InPtRh2B (space group P4/mmm) by r²SCAN -> calculated energy band gap 0.00 eV
ZnTiN2 (space group P3m1), on the lattice of ZnHfN2 by HLE17 -> calculated Eg (direct) 1.220 eV
PdAg3Nb8 (space group C2/m) by GGA-PBEsol -> D(E) averaged from about 0.4 eV below to about 0.4 eV above EF 0.635 states/eV per atom, VRH shear modulus G 69.05 GPa, isotropic Young's modulus in the Voigt–Reuss–Hill (VRH) scheme 183.0 GPa, highest Gamma-point phonon wavenumber of the calculated cell 247.0 cm^-1, ΔH_mix relative to Nb2Pd (Fmmm) and Nb2Ag (Fmmm) -1.470 meV/atom, Poisson's ratio (Voigt–Reuss–Hill average) 0.325
Sn2AcKSe4 (space group I4/mmm) by PET-MAD-S 1.6 (machine-learned potential) -> formation enthalpy -1.17 eV/atom
HfPbK2Te4 (space group P2/m), at 1 GPa by HSE -> lattice parameter a 7.848 angstrom, lattice parameter b 4.350 angstrom, c 8.363 angstrom, ρ 5.908 g/cm³, average distance from each atom to its closest neighbor 3.084 angstrom, min. Hf–1NN distance 2.874 angstrom
Ga2In2SSe3 (space group Cm) by rVV10 -> formation enthalpy -0.54 eV/atom
PdCuP (space group F-43m) by DFT-LDA -> volume per atom 13.9 Å^3/atom
MoZrSi (space group P-62m) by GGA-PBEsol (remark: doubtful) -> intrinsic resistivity at 300 K 121.7 micro-ohm cm
Sr2MgAs2 (space group Cmc21) by GGA-PBEsol -> formation enthalpy -1.08 eV/atom
HgGa2Se4 (mercury gallium selenide) (space group P-42m) by r²SCAN -> formation enthalpy -0.59 eV/atom
ZnLiCsTe2 (space group I-4m2) by PET-OMat-S (machine-learned potential) -> formation enthalpy -0.90 eV/atom
Zn5HgS5Se (space group P3m1) by Stillinger-Weber (force field) -> minimum optical phonon frequency ω_min at the Γ point (imaginary modes negative) 37.40 cm^-1